{"compound": "nitrogen on the oxygen site near the interface of a-Al2O3 on a-InGa3Zn2O8", "system": "d = 1.2 Å from interface 1 into a-Al2O3, first shell 2 Al / 1 Ga", "method": "HSE06 hybrid DFT", "remark": "one site in one model; this method missed its lab check; includes rebonding", "vertical defect level above the valence band edge of amorphous InGa3Zn2O8, charge state 0 to -1 [eV]": 3.30, "lattice relaxation energy following the vertical 0 → -1 transition [eV]": 1.31, "vertical defect level above the valence band edge of amorphous InGa3Zn2O8, charge state -1 to 0 [eV]": 0.67, "lattice relaxation energy following the vertical -1 → 0 transition [eV]": 1.33, "mass-weighted distortion ΔQ (0/-1) [amu^½ Å]": 5.2}